Y6In2C (space group Fm-3m), (111) surface, 5.6 Å film by HISS (remark: doubtful: it includes the strain energy of another functional's geometry) => surface energy 1.1 J/m²
Au$_4$VHf(110) surface (space group P4/mmm, No. 123), slab thickness = 4.9 Å by HSE06 (remark: doubtful: it includes the strain energy of another functional's geometry) => surface energy 1.1 J/m²
Al$_2$Sc(11$\bar{2}$0) surface (space group P6/mmm, No. 191), slab thickness = 8.9 Å by WC (remark: doubtful: it includes the strain energy of another functional's geometry) => surface energy 1.4 J/m²
CuIr$_2$Nb(100) surface (space group I4/mmm, No. 139), slab thickness = 5.9 Å by HSE06 (remark: doubtful: it includes the strain energy of another functional's geometry) => surface energy 3.0 J/m²
CuSrGe(100) surface (space group I4$_1$md, No. 109), slab thickness = 8.6 Å by PBEsol => surface energy 1.0 J/m²
PtLa$_2$Se(11$\bar{2}$0) surface (space group P6$_3$/mmc, No. 194), slab thickness = 6.2 Å by PBEsol => surface energy 1.0 J/m²
PbCO2Cl (space group C2/m), (110) surface, 8.3 Å film by r2SCAN => surface energy 0.2 J/m²
RhKSe$_2$(11$\bar{2}$0) surface (space group R3m, No. 160), slab thickness = 7.7 Å by r2SCAN => surface energy 0.7 J/m²
NiMoSi(100) surface (space group Pnma, No. 62), slab thickness = 8.9 Å by PBEsol => surface energy 3.2 J/m²
monoclinic potassium gold chloride KAuCl2(010) (space group C2/m), 14.8 Å film by r2SCAN => surface energy 0.1 J/m²
Ag$_2$Pd$_6$B(111) surface (space group Fm$\bar{3}$m, No. 225), slab thickness = 18.5 Å by WC (remark: doubtful: it includes the strain energy of another functional's geometry) => surface energy 1.5 J/m²
In$_2$GeS(110) surface (space group I$\bar{4}$2d, No. 122), slab thickness = 4.2 Å by PET-OMAD-S (machine-learned potential) => surface energy 0.4 J/m²